Simulation summary

According to ωB97M-V/SMD//B3LYP-D4, the first transition state in the aqueous cleavage of the Ge-O bond of GeH2(GeH3)-OH (a cluster model of germanium) by HCl (3 further explicit waters, etchant at 1 mol/L, its parts already together, associative path; at this point: Ge-Cl forms and 2 H transfers) has a Ge-O Wiberg bond order (bond to the leaving group) of 0.62, an intrinsic atomic orbital charge on the central Ge of 0.64 e, an intrinsic atomic orbital charge on the leaving O of -0.84 e and a Ge-Cl Wiberg bond order (forming bond) of 0.13.
At the ωB97M-V/SMD//B3LYP-D4 level, the first transition state in the aqueous cleavage of the Ge-O bond of GeCl3-OGeH3 (a cluster model of GeO2) by acid hydrolysis with H3O⁺ (3 further explicit waters, etchant at 1 mol/L, associative path; at this point: Ge-O forms) shows a Ge-O Wiberg bond order (bond to the leaving group) of 0.77, an intrinsic atomic orbital charge on the central Ge of 1.24 e, an intrinsic atomic orbital charge on the leaving O of -0.88 e and a Ge-O Wiberg bond order (forming bond) of 0.17.